Computed values

ZrHfO₄ in Pc, scandium substitutional on hafnium next to interstitial hydrogen (Sc_Hf–Hᵢ), polar orthorhombic phase, Hf and Zr in alternate (001) planes, charge +1, C1 symmetry, atom: the defect's H, with 1 O, 1 Sc and 1 Zr as neighbours by r²SCAN -> H...O separation to the closest acceptor toward which the O-H bond is directed 1.87 angstrom, oxygen–oxygen distance from the donor to the closest acceptor that its O–H bond points towards 2.7 angstrom, angle at H between the donor O and the nearest acceptor (O) that the O-H group faces 141 deg
anatase (TiO₂), nitrogen substitutional on oxygen next to interstitial hydrogen (N_O–Hᵢ), q = 0, point group Cs by PBEsol at r2SCAN's lattice -> H...O separation between the hydrogen of the defect and the closest acceptor it points towards 2.181 angstrom, N–H bond length at the defect 1.040 angstrom
low quartz (SiO₂), magnesium substitutional on silicon next to interstitial hydrogen (Mg_Si–Hᵢ), charge -1, C1 symmetry, atom: the defect's H, with 1 O as neighbours by r²SCAN -> H...O separation to the closest acceptor toward which the O-H bond is directed 2.01 angstrom, oxygen–oxygen distance from the donor to the closest acceptor that its O–H bond points towards 2.64 angstrom, angle at H between the donor O and the nearest acceptor (O) that the O-H group faces 120 deg